First-principles data

Within rev-vdW-DF2, CH₃C(C)CHC(C)CH₃ adsorbed on the Ru(0001) surface is found to have a minimum adsorbate–surface C–Ru distance of 1.99 Å and a longest C-C bond length in the adsorbate of 1.51 Å.